Calculated properties

1. Pd5PbSb (P4/mmm, tetragonal): PBEsol+DMFT largest lasting magnetic moment of any d shell in the paramagnetic regime 0.027 μB, maximum instantaneous local moment of a d shell 0.685 μB, quasiparticle mass enhancement 1/Z 1.028
2. TiMo5PtAl (Pmm2, orthorhombic), neutral platinum vacancy (V_Pt), calculated in a cell of 32 atoms: PBEsol+DMFT largest lasting magnetic moment of any d shell in the paramagnetic regime 0.151 μB, maximum instantaneous local moment of a d shell 1.784 μB
3. Co25Pb2 (I4/mmm), middle pair: PBEsol+DMFT largest lasting magnetic moment of any d shell in the paramagnetic regime 1.088 μB, maximum instantaneous local moment of a d shell 1.732 μB
4. YRhAl5 (P4/mmm), neutral Al-on-Y antisite, 56-atom cell: PBEsol+DMFT largest lasting magnetic moment of any d shell in the paramagnetic regime 0.019 μB, maximum instantaneous local moment of a d shell 1.097 μB
5. Sr2PdGa3 (P-6m2, hexagonal): PBEsol+DMFT largest lasting magnetic moment of any d shell in the paramagnetic regime 0.007 μB, maximum instantaneous local moment of a d shell 0.612 μB
6. ZnTe (P6422, hexagonal), palladium-for-zinc substitution (Pd_Zn), on 1 of 12 sublattice sites: PBEsol+DMFT largest lasting magnetic moment of any d shell in the paramagnetic regime 0.061 μB, maximum instantaneous local moment of a d shell 0.625 μB
7. CoCu8 (110) surface (I4/mmm, tetragonal), 10.6 Å thick: PBEsol+DMFT largest lasting magnetic moment of any d shell in the paramagnetic regime 1.125 μB, maximum instantaneous local moment of a d shell 1.630 μB, quasiparticle mass enhancement 1/Z 2.550
8. CoCr2Se4 (110) surface (C2/m, monoclinic), 3.4 Å thick: PBEsol+DMFT largest lasting magnetic moment of any d shell in the paramagnetic regime 3.115 μB, maximum instantaneous local moment of a d shell 3.423 μB
9. CrTiCN (P4mm): PBEsol+DMFT largest lasting magnetic moment of any d shell in the paramagnetic regime 2.288 μB, maximum instantaneous local moment of a d shell 2.719 μB
10. Hf2ZrTaFe8 (P3m1, trigonal): PBEsol+DMFT largest lasting magnetic moment of any d shell in the paramagnetic regime 0.938 μB, maximum instantaneous local moment of a d shell 2.035 μB
11. Mg3Y3RhPd2 (10-10) surface (P-62m, hexagonal), 19.0 Å thick: PBEsol+DMFT largest lasting magnetic moment of any d shell in the paramagnetic regime 0.019 μB, maximum instantaneous local moment of a d shell 1.006 μB, quasiparticle mass enhancement 1/Z 1.006
12. NiCu3 (P4/mmm, tetragonal), neutral nickel vacancy (V_Ni), calculated in a cell of 32 atoms: PBEsol+DMFT largest lasting magnetic moment of any d shell in the paramagnetic regime 0.284 μB, maximum instantaneous local moment of a d shell 0.995 μB